[G0W0@ωB97X-D3(BJ)//ωB97X-D3(BJ)] gaseous CrO2Cl, name: chlorodioxochromium (remark: not checked against measurements): binding energy of occupied level 7 (counted from the highest, with levels of like energy grouped) = 13.2 eV, binding energy of occupied level 8 (counted from the highest, with levels of like energy grouped) = 13.3 eV, binding energy of occupied level 9 (counted from the highest, with levels of like energy grouped) = 14.0 eV, binding energy of occupied level 10 (counted from the highest, with levels of like energy grouped) = 14.3 eV, binding energy of occupied level 11 (counted from the highest, with levels of like energy grouped) = 14.6 eV, binding energy of occupied level 12 (counted from the highest, with levels of like energy grouped) = 14.7 eV
[G0W0@ωB97X-D3(BJ)//ωB97X-D3(BJ)] gaseous GeMe3(NC4H8), name: trimethyl(pyrrolidino)germane: binding energy of occupied level 7 (counted from the highest, with levels of like energy grouped) = 13.7 eV, binding energy of occupied level 8 (counted from the highest, with levels of like energy grouped) = 14.2 eV, binding energy of occupied level 9 (counted from the highest, with levels of like energy grouped) = 14.7 eV, binding energy of occupied level 10 (counted from the highest, with levels of like energy grouped) = 15.0 eV, binding energy of occupied level 11 (counted from the highest, with levels of like energy grouped) = 16.3 eV, binding energy of occupied level 12 (counted from the highest, with levels of like energy grouped) = 17.0 eV
[G0W0@ωB97X-D3(BJ)//ωB97X-D3(BJ)] gaseous Fe(C4H6), name: (butadiene)iron (remark: not checked against measurements): binding energy of occupied level 7 (counted from the highest, with levels of like energy grouped) = 10.9 eV, binding energy of occupied level 8 (counted from the highest, with levels of like energy grouped) = 11.2 eV, binding energy of occupied level 9 (counted from the highest, with levels of like energy grouped) = 11.4 eV, binding energy of occupied level 10 (counted from the highest, with levels of like energy grouped) = 11.6 eV, binding energy of occupied level 11 (counted from the highest, with levels of like energy grouped) = 11.8 eV, binding energy of occupied level 12 (counted from the highest, with levels of like energy grouped) = 12.0 eV
[G0W0@ωB97X-D3(BJ)//ωB97X-D3(BJ)] gaseous LaBr2, name: lanthanum dibromide (remark: not checked against measurements): binding energy of occupied level 7 (counted from the highest, with levels of like energy grouped) = 22.9 eV, binding energy of occupied level 8 (counted from the highest, with levels of like energy grouped) = 26.4 eV, binding energy of occupied level 9 (counted from the highest, with levels of like energy grouped) = 26.8 eV, binding energy of occupied level 10 (counted from the highest, with levels of like energy grouped) = 26.9 eV
[G0W0@ωB97X-D3(BJ)//ωB97X-D3(BJ)] gaseous MoCpCl(CO)2, name: dicarbonylchloro(cyclopentadienyl)molybdenum (remark: not checked against measurements; a ground state's spin is unsure): binding energy of occupied level 7 (counted from the highest, with levels of like energy grouped) = 13.9 eV, binding energy of occupied level 8 (counted from the highest, with levels of like energy grouped) = 14.2 eV, binding energy of occupied level 9 (counted from the highest, with levels of like energy grouped) = 14.2 eV, binding energy of occupied level 10 (counted from the highest, with levels of like energy grouped) = 14.7 eV, binding energy of occupied level 11 (counted from the highest, with levels of like energy grouped) = 14.8 eV, binding energy of occupied level 12 (counted from the highest, with levels of like energy grouped) = 15.2 eV
[G0W0@ωB97X-D3(BJ)//ωB97X-D3(BJ)] gaseous RuI2, name: ruthenium diiodide (remark: not checked against measurements): binding energy of occupied level 7 (counted from the highest, with levels of like energy grouped) = 10.3 eV, binding energy of occupied level 8 (counted from the highest, with levels of like energy grouped) = 10.6 eV, binding energy of occupied level 9 (counted from the highest, with levels of like energy grouped) = 11.5 eV, binding energy of occupied level 10 (counted from the highest, with levels of like energy grouped) = 12.0 eV, binding energy of occupied level 11 (counted from the highest, with levels of like energy grouped) = 12.3 eV, binding energy of occupied level 12 (counted from the highest, with levels of like energy grouped) = 12.8 eV
[G0W0@ωB97X-D3(BJ)//ωB97X-D3(BJ)] gaseous Cu(nacnac)(N2), name: (N,N'-dimethyl-2,4-pentanediiminato)(dinitrogen)copper (remark: not checked against measurements): binding energy of occupied level 7 (counted from the highest, with levels of like energy grouped) = 10.1 eV, binding energy of occupied level 8 (counted from the highest, with levels of like energy grouped) = 10.6 eV, binding energy of occupied level 9 (counted from the highest, with levels of like energy grouped) = 11.1 eV, binding energy of occupied level 10 (counted from the highest, with levels of like energy grouped) = 11.2 eV, binding energy of occupied level 11 (counted from the highest, with levels of like energy grouped) = 12.4 eV, binding energy of occupied level 12 (counted from the highest, with levels of like energy grouped) = 12.5 eV
[G0W0@ωB97X-D3(BJ)//ωB97X-D3(BJ)] gaseous Ta(OMe)5, name: pentamethoxotantalum (remark: not checked against measurements): binding energy of occupied level 7 (counted from the highest, with levels of like energy grouped) = 14.3 eV, binding energy of occupied level 8 (counted from the highest, with levels of like energy grouped) = 14.6 eV, binding energy of occupied level 9 (counted from the highest, with levels of like energy grouped) = 14.9 eV, binding energy of occupied level 10 (counted from the highest, with levels of like energy grouped) = 15.2 eV, binding energy of occupied level 11 (counted from the highest, with levels of like energy grouped) = 15.3 eV, binding energy of occupied level 12 (counted from the highest, with levels of like energy grouped) = 15.6 eV
[G0W0@ωB97X-D3(BJ)//ωB97X-D3(BJ)] gaseous ZrCpCl3, name: trichloro(cyclopentadienyl)zirconium (remark: not checked against measurements): binding energy of occupied level 7 (counted from the highest, with levels of like energy grouped) = 14.4 eV, binding energy of occupied level 8 (counted from the highest, with levels of like energy grouped) = 14.8 eV, binding energy of occupied level 9 (counted from the highest, with levels of like energy grouped) = 18.5 eV, binding energy of occupied level 10 (counted from the highest, with levels of like energy grouped) = 19.0 eV, binding energy of occupied level 11 (counted from the highest, with levels of like energy grouped) = 23.6 eV, binding energy of occupied level 12 (counted from the highest, with levels of like energy grouped) = 24.0 eV
[G0W0@ωB97X-D3(BJ)//ωB97X-D3(BJ)] gaseous HfCl2, name: hafnium dichloride (remark: not checked against measurements): binding energy of occupied level 7 (counted from the highest, with levels of like energy grouped) = 25.0 eV
[G0W0@ωB97X-D3(BJ)//ωB97X-D3(BJ)] gaseous WCl5(NHtBu), name: (tert-butylamido)pentachlorotungsten (remark: not checked against measurements): binding energy of occupied level 7 (counted from the highest, with levels of like energy grouped) = 12.2 eV, binding energy of occupied level 8 (counted from the highest, with levels of like energy grouped) = 12.7 eV, binding energy of occupied level 9 (counted from the highest, with levels of like energy grouped) = 12.9 eV, binding energy of occupied level 10 (counted from the highest, with levels of like energy grouped) = 13.5 eV, binding energy of occupied level 11 (counted from the highest, with levels of like energy grouped) = 13.8 eV, binding energy of occupied level 12 (counted from the highest, with levels of like energy grouped) = 13.9 eV
[G0W0@ωB97X-D3(BJ)//ωB97X-D3(BJ)] gaseous Mo(NtBu)2, name: bis(tert-butylimido)molybdenum (remark: not checked against measurements; a ground state's spin is unsure): binding energy of occupied level 7 (counted from the highest, with levels of like energy grouped) = 10.0 eV, binding energy of occupied level 8 (counted from the highest, with levels of like energy grouped) = 11.7 eV, binding energy of occupied level 9 (counted from the highest, with levels of like energy grouped) = 12.0 eV, binding energy of occupied level 10 (counted from the highest, with levels of like energy grouped) = 12.3 eV, binding energy of occupied level 11 (counted from the highest, with levels of like energy grouped) = 12.6 eV, binding energy of occupied level 12 (counted from the highest, with levels of like energy grouped) = 12.9 eV